wurtzite AlN (space group P63mc, No. 186), Zn dopant on an Al site adjacent to a Zn dopant on an Al site, charge +1, spin 3/2, about Cs symmetry, nucleus: Zn with 4 N at 1.93 to 2.17 Å, part of the defect, 2.17 Å from the atom with the most spin, mean of 2 alike / HSE06 (remark: the isotropic part lacks core polarization) / principal ⁶⁷Zn hyperfine value (smallest in size): -33.6 MHz / principal ⁶⁷Zn hyperfine value (middle in size): -35.9 MHz / principal ⁶⁷Zn hyperfine value (largest in size): -40.7 MHz
wurtzite ZnO (space group P63mc, No. 186), Cu dopant on a Zn site adjacent to a Si dopant on a Zn site, charge +2, spin 1/2, about C1 symmetry, nucleus: Zn with 4 O at 1.96 to 2.00 Å, 3.18 Å from the atom with the most spin / HSE06 (remark: the isotropic part lacks core polarization) / principal ⁶⁷Zn hyperfine value (smallest in size): 0.55 MHz / principal ⁶⁷Zn hyperfine value (middle in size): 1.61 MHz / principal ⁶⁷Zn hyperfine value (largest in size): 3.00 MHz
diamond cubic Si, substitutional Zn adjacent to interstitial Cr, charge +1, spin 3/2, about C3v symmetry, nucleus: Zn with 4 Si at 2.28 to 2.55 Å and 1 Cr at 2.45 Å, part of the defect, 2.45 Å from the atom with the most spin / HSE06 (remark: may be spin-contaminated; rough, as it's sensitive to the k-mesh; the isotropic part lacks core polarization) / principal ⁶⁷Zn hyperfine value (smallest in size): -1.43 MHz / principal ⁶⁷Zn hyperfine value (middle in size): -1.43 MHz / principal ⁶⁷Zn hyperfine value (largest in size): 5.43 MHz
alpha-GaN, Ca dopant on a Ga site adjacent to a Zn dopant on a Ga site, charge -1, spin 1/2, about Cs symmetry, nucleus: Zn with 4 N at 2.00 to 2.03 Å, part of the defect, 2.03 Å from the atom with the most spin / HSE06 (remark: the isotropic part lacks core polarization) / principal ⁶⁷Zn hyperfine value (smallest in size): -16.7 MHz / principal ⁶⁷Zn hyperfine value (middle in size): -24.7 MHz / principal ⁶⁷Zn hyperfine value (largest in size): -25.4 MHz